C at the Σ5 (310)[001] symmetric tilt grain boundary in fcc Rh, interstitial, 1.09 solute atoms per nm² | LAK + Landauer transport (remark: the same calculation in r2SCAN missed its lab check on pure metals' clean boundaries; may not be converged) | segregation-induced change in GB specific resistance: 0.005 fΩ m² | Sharvin-corrected specific resistance: 0.507 fΩ m² | mean electron reflectivity: 54.7 % | G/A (Landauer): 1.078 ×10¹⁵ S/m²
the gas-phase dissociation OsOF → OsO + F | B2GP-PLYP-D3(BJ)//ωB97X-D3(BJ) (remark: not checked against measurements; a ground state's spin is unsure; lacks the spin-orbit correction) | bond strength (BDE, 0 K): 5.65 eV
V_OH defect (one H inside an O vacancy) in a-In-Ga-Zn-O with In:Ga:Zn = 1:2:1, averaged over sites | HISS + transition-state theory with r²SCAN prefactors (remark: a learned potential made the glass; not checked against measurements; in r2SCAN it would probably ionise first at some sites) | common logarithm of the jump frequency in s⁻¹ for the lowest-barrier H migration step among metal cations, charge state +1, at 100 °C: -9.8 | common logarithm of the jump frequency in s⁻¹ for the lowest-barrier H migration step among metal cations, charge state +1, at 250 °C: -3.1 | common logarithm of the jump frequency in s⁻¹ for the lowest-barrier H migration step among metal cations, charge state +1, at 400 °C: 0.6
freestanding ZrO2 membrane with (101) faces and 6 cation layers, derived from the tetragonal P42/nmc polymorph, hkl for a 3.6 × 3.6 × 5.2 Å cell, adsorbate-free, 1 Zr → Sr substitution + 1 O vacancy per 45 Å² cell, Sr in cation layer 1 from the surface | one-shot HSE06 on r²SCAN+rVV10 orbitals and geometries (remark: not checked against measurements; the k-mesh can miss a band edge) | ionization energy (IE) on the side nearer the dopant atoms: 7.00 eV | ionization energy I of the face farther from the dopants: 7.79 eV | χ (dopant-side surface): 1.62 eV | electron affinity (EA) at the face farther from the dopants: 2.40 eV | computed E_gap (counting any surface states): 5.39 eV
reaction Ti(CH3)CpCl2* + H* → TiCpCl2* + CH4* on Al-terminated γ-TiAl(110) | optB88-vdW//rev-vdW-DF2 (remark: this method puts whole depositions too far uphill) | Δ_rE for separately adsorbed species: -0.69 eV
gas-phase reaction Ni(dmap)2 + HF → NiF(dmap) + Hdmap, dmap: 1-dimethylamino-2-propoxo | ωB97M-V//PBE0-D3(BJ) (remark: not checked against measurements; the saddle lies below the separated products; unsure, as CCSD(T) disagrees; a ground state's spin is unsure; spin-contaminated; the reactants first form a complex; the products need a change of spin; the barrier from the reactants' complex may be much higher) | ΔH^‡ at 298 K for one step, referenced to isolated reactants: -33.6 kJ/mol | Gibbs free energy of activation at 298 K and 1 bar (one step, relative to separated reactants): 9 kJ/mol | Gibbs free energy of activation at 500 K and 1 bar (one step, relative to separated reactants): 38 kJ/mol | Gibbs free energy of activation at 700 K and 1 bar (one step, relative to separated reactants): 68 kJ/mol
Cu (Fm-3m) | r²SCAN + transition-state theory with r²SCAN vibrations (remark: this method missed its lab check on diffusion in compounds, but not in pure metals) | diffusion activation energy Q of Cu for net transport, not tracer diffusion, at 300 °C: 1.96 eV | log₁₀(D / cm² s⁻¹) for net Cu transport at 100 °C (non-tracer): -27.8 | log₁₀(D / cm² s⁻¹) for net Cu transport at 300 °C (non-tracer): -18.6 | log₁₀(D / cm² s⁻¹) for net Cu transport at 400 °C (non-tracer): -16.0 | Arrhenius prefactor of the net-transport (non-tracer) diffusivity of Cu: 0.05 cm²/s | activation volume describing the pressure dependence of the net-transport, non-tracer diffusivity of Cu: 0.83 atomic volumes
CH2CHCHC(a) → CHCHCHC(a) + H(a) on the Si-terminated (112) face of the tetragonal polymorph of WSi2 | harmonic transition-state theory on RPBE//rev-vdW-DF2 | log10 of the site-normalized backward rate constant in s⁻¹ at unit coverages, 300 °C: 3.9
bare Si0.5Ge0.5(100), with buckled dimers (p(2×2)), PCl3 adsorbed, 1.22 nm² cell, gas at 10 Pa | transition-state theory on rev-vdW-DF2//r²SCAN+rVV10 (remark: not checked against measurements; one random arrangement of the alloy) | log10 of the equilibrium fractional coverage by the intact molecule at 250 °C, ignoring reactions: -5.3
orthorhombic Si2N2O (disilicon dinitride oxide) (Cmc21, #36), Al dopant on a Si site neighboring interstitial H, charge -1, spin 1/2, about C1 symmetry, nucleus: N with 2 Si at 1.68 Å and 1 Al at 1.84 Å, 2.46 Å from the atom with the most spin | DD-PBE0 on HSE06 geometries (remark: this charge is never the stable one; the sign means little, as η is near 1) | ¹⁴N nuclear quadrupole coupling constant: -1.48 MHz
reaction TaCp(CO)4* → TaCp(CO)3* + CO* on Al-terminated Al3Ta(110) | harmonic transition-state theory on RPBE//rev-vdW-DF2 | log10 of the site-normalized backward rate constant in s⁻¹ at unit coverages, 300 °C: -0.4 | common logarithm of the reaction probability per molecule striking the surface from the gas at 300 °C: -19.1
fluorinated monoclinic HfO2(-111), with 18.3 F per nm², surface F atom (bonded to Hf, and to Hf of the adsorbate; 0.3 Å below the adsorbate-free surface's top heavy atom) beside intact adsorbed Hf(NMe2)4, coverage 0.76 per nm² | PBEsol ΔSCF on r²SCAN+rVV10 geometries (remark: its lab check passed, but had no case like this; the surface is metastable, as it has a lower form; a bond of the surface opens) | E_B(F 1s) (adsorbate-free surface E_vac = 0, calibrated to one experimental line): 692.24 eV
interstitial H in amorphous InGaZnO4 of low density (4.75 g/cm³) | HSE06 hybrid DFT (remark: a learned potential made the glass; the activation energy is too high, to judge by measurements) | σ_Em,LR over samples, from the deepest site, q = +1: 0.21 eV
orthorhombic PtScGe (Pnma, #62), relaxed using the r2SCAN functional, b the shortest axis and c the longest | GGA-PBEsol | average Fermi velocity: 5.26 ×10⁵ m/s
bis(N,N'-diisopropylacetamidinato)nickel adsorbed on α-cristobalite SiO2(101) with 4.9 single silanols per nm², molecularly adsorbed at 0.61 per nm² | HSE06-D3//r²SCAN+rVV10 (remark: the same calculation in r2SCAN+rVV10 missed its lab check) | adsorption energy E_ads (negative = exothermic): -1.26 eV
amorphous In-Ga-Zn oxide (In:Ga:Zn = 2:1:2), In atom (bonded to 6 O at 2.05 to 2.31 Å), defect-free, quenched sample 1 | r²SCAN with semicore states (remark: such values missed their lab check, which had only other elements; a learned potential made the glass) | ¹¹⁵In quadrupolar coupling constant C_Q: 182 MHz
the 180° domain wall on (10-10) in wurtzite GaN, the zigzag inversion boundary IDB*, at +4% biaxial strain across the polar axis | GGA-PBEsol (remark: not checked against measurements) | wall energy: 248.6 mJ/m² | Peierls barrier of the domain wall per unit area: 395.9 mJ/m² | polarization jump across the domain wall: 240.2 μC/cm²
amorphous SiO2 on amorphous InGaZnO4, O atom (bonded to 1 H at 0.98 Å, 1 Ga at 1.86 Å and 1 In at 2.10 Å; bonded to the added H; 1.3 Å into the amorphous InGaZnO4 from the interface) at an O vacancy with added 2 H (charge +4; 0.8 Å into the amorphous SiO2 from the interface) in a stack | PBEsol ΔSCF on HSE06 geometries (remark: atoms' shifts narrowly missed their lab check; one small model of the interface; includes a wider rearrangement of the stack; the passivant doesn't stay bonded at the defect) | O 1s CLS vs. the same atom with the defect absent: 2.47 eV | initial-state O 1s binding energy shift relative to the same atom in the defect-free structure: 1.78 eV | core-hole screening contribution to the O 1s shift with respect to the same atom in the absence of the defect: 0.69 eV
Br-adsorbed Al(111) (θ = 10.9 Br/nm², initially adsorbate-free surface), reaction 1/2 Br2(g) → Br(surface), A = 0.83 nm² per surface cell | rev-vdW-DF2//r²SCAN+rVV10 (remark: r2SCAN+rVV10 missed its lab check; a rebuilt layer, which a real surface needn't reach) | average reaction energy from zero to this coverage: -1.79 eV | average ΔE of reaction over the coverage range from 7.3 per nm² to the present coverage: -1.81 eV
the reaction Ru(cyclo[CCHCHCHCH])(CH3)(CO)2* → Ru(CH3)(CO)2* + cyclo[CCHCHCHCH]* on Ru(0001) | RPBE//rev-vdW-DF2 (remark: this method puts whole depositions too far uphill) | Δ_rE for separately adsorbed species: 0.72 eV
gaseous Te(NH2), name: amidotellurium | ωB97X-D3(BJ) | harmonic vibrational wavenumber (mode 1 of 6, in increasing order): 263 cm⁻¹ | harmonic vibrational wavenumber (mode 2 of 6, in increasing order): 703 cm⁻¹ | harmonic vibrational wavenumber (mode 3 of 6, in increasing order): 874 cm⁻¹ | harmonic vibrational wavenumber (mode 4 of 6, in increasing order): 1574 cm⁻¹ | harmonic vibrational wavenumber (mode 5 of 6, in increasing order): 3611 cm⁻¹ | harmonic vibrational wavenumber (mode 6 of 6, in increasing order): 3730 cm⁻¹
hexagonal MoP (molybdenum phosphide) (P-6m2, #187), free-standing 1.75 nm thick (0001) film, 11 atomic layers thick, Mo-terminated top and bottom, top side covered with 5.5 ordered N adatoms per nm² | r2SCAN meta-GGA (remark: not checked against measurements) | surface binding energy per adsorbed N atom with respect to ½ N2 (negative if favourable, not ZPE-corrected): -1.96 eV
amorphous In-Ga oxide (In:Ga = 3:1), O atom (bonded to 1 In and 2 Ga; to 2 In and 1 Ga without the defect; 2.91 Å from the defect) at interstitial H (charge -1; as a hydroxyl; nearest metals In at 2.6 Å, In at 2.6 Å, In at 2.7 Å, Ga at 2.8 Å and Ga at 2.9 Å) | HSE06 on r²SCAN geometries (remark: such values missed their lab check; a learned potential made the glass; it may ionize in a larger cell; metals trap two of the electrons, and in HSE06 such forms are almost never as stable as charge +1) | ¹⁷O NMR quadrupolar coupling parameter C_Q: 5.24 MHz
an adatom of Zr on free-standing monolayer 2H-MoS2 | HSE06 hybrid DFT (remark: the same atoms are lower as another defect; such sites, shapes and spins missed their lab check) | elevation of the zirconium atom above the sheet's outer plane of atoms with charge +1: 1.60 Å | net Bader charge of Zr in the +1 charge state: 1.42 e | distance from Zr to the nearest S atom, charge state q = 0: 2.30 Å | elevation of the zirconium atom above the sheet's outer plane of atoms with charge 0: 1.19 Å | net Bader charge of Zr in the 0 charge state: 1.61 e | N_↑ − N_↓ (q = -1): 1 Bohr magnetons